Computed values

[optB88-vdW on rev-vdW-DF2 geometries] bare monoclinic HfO2(001) substrate, ordered monolayer of the alcohol C10H5F17O (R-OH → RO* + H*, R = 1H,1H,2H,2H-perfluorodecyl, H* on a surface anion) (remark: not checked against measurements; the surface may rebuild to a lower form; a small difference, which magnifies errors): differential reaction energy per molecule from 2.53 to 3.79 molecules/nm² (negative = favorable) = -2.9 eV
[r2SCAN on HSE06 geometries] wurtzite AlN, Ru substituting for Al (Ru_Al), q = 0, S = 1/2, approximately C1 symmetry: total net spin on aluminum atoms = 0.07 electrons, total net spin on nitrogen atoms = 0.26 electrons, total net spin on ruthenium atoms = 0.67 electrons
[r2SCAN+rVV10//rev-vdW-DF2] an adlayer of CH on Ir(100), 1.19 nm² cell (remark: the surface itself rearranges; a forced packing, past saturation): mean energy of formation per adsorbate from CH4(g) and H2(g) at 14.3 per nm² = 1.38 eV
[r2SCAN+rVV10] a single Ni adatom at an A step (with a square microfacet) of Rh(111) (remark: this method missed its lab check on barriers; the slab's magnetism may be an artefact): diffusion barrier for hops on the terrace above the step = 0.189 eV, diffusion barrier for hopping along the lower step edge = 0.600 eV, exchange barrier for interlayer transport down the step, measured from the upper-edge site = 0.552 eV, ESB for descent by exchange (descent transition state relative to terrace transition state) = 0.463 eV
[RPBE//rev-vdW-DF2] Si2H6(ads) on F-precovered Ru(0001) with an F areal density of 11.8 × 10^14 cm⁻², 1.02 nm² surface supercell (remark: the same calculation in rev-vdW-DF2 missed its lab check on clean surfaces; it may split as it lands): binding energy to the surface (negative if bound) = -0.19 eV
[r2SCAN+rVV10] zinc blende Al0.75Sc0.25N with Hf on 2.08% of the cation sites and C on 2.08% of the anion sites, stress-free, one quasi-random Al35Sc12HfCN47 cell: cell volume per cation = 22.88 Å^3
[r2SCAN+rVV10//rev-vdW-DF2] the reaction MoO2Cl2* → MoOCl2* + O* on Mo(321) precovered with 7.2 Cl per nm², 1.11 nm² cell (remark: the same calculation in rev-vdW-DF2 missed its lab check on clean surfaces' barriers; the layer rearranges into a higher form than its reference, and a lower one may exist): transition-state energy relative to the adsorbed reactant = 0.49 eV, E_TS relative to the gas-phase reactant = -3.43 eV, transition-state energy relative to that on the clean surface, both referenced to the gas phase = 3.13 eV
[r²SCAN] carbon-doped InAlP2 (P-4m2) containing 6.8×10²⁰ cm⁻³ of substitutional C_In (6.25% of that sublattice), long-range-ordered alloy, q = 0 dopant with periodic images, r2SCAN lattice of the undoped host, site point group m, no SOC (remark: not checked against measurements; another form is close in energy, and other methods may prefer it): theoretical mean energy of the second-lowest majority-spin impurity band in the gap above the valence band edge = 1.85 eV, theoretical lower band edge of the next-to-lowest majority-spin impurity band in the gap, above E_V = 1.63 eV, theoretical top of the second-lowest majority-spin impurity band in the gap above the valence band edge = 1.94 eV, occupation of the second majority-spin in-gap impurity band counted up from the lowest = 0.0 %, C weight of the second-lowest majority-spin in-gap impurity band = 12 %, share of the second-lowest majority-spin intragap impurity band carried by the host atoms adjacent to the C dopant = 26 %